Simulation summary

formula & space group & theory & result \\
\hline
Hf$_{6}$C$_{5}$ & C2/m & r²SCAN+rVV10 & E$_{p}$,mid/E$_{p}$,max of the three principal plasma energies 0.92; flat-surface solar absorptance 53 %; T$_{vis}$ (daylight, 10 nm thick film) 30 %; −ε$_{1}$/ε$_{2}$ at 633 nm 0.00; reflectance R at λ = 633 nm 43 %; reflectivity difference ΔR between polarisations at λ = 633 nm 3 points \\
Pr3Ni2B2N3 & I4/mmm & r2SCAN & E$_{f}$ -1.12 eV atom⁻¹ \\
AlTaO$_{4}$ & C2/m & derived from AMSET without the carriers' screening of phonons (r²SCAN's bands fitted to HSE06's, with spin-orbit coupling), and from the phonons' Boltzmann equation (r²SCAN) & peak p-type ZT at 600 K with the lattice thermal conductivity scaled from 300 K 0.0192 \\
InI$_{2}$ & Pnna & r²SCANh & calculated band gap 2.65 eV \\